DFT results

- MgMnSi in P4/nmm, (100) surface, 7.6 Å film: HSEsol (remark: doubtful: the result may owe much to the strain of another method's geometry) net magnetic moment μ 1.24 Bohr magnetons per atom
- chalcopyrite silver aluminium telluride, substitutional As on the Ag site, 1 in every 8 substituted: r2SCAN+D3(BJ)-ATM (remark: doubtful: it includes the strain energy of another functional's geometry) ΔE$_{sub}$ 2.06 eV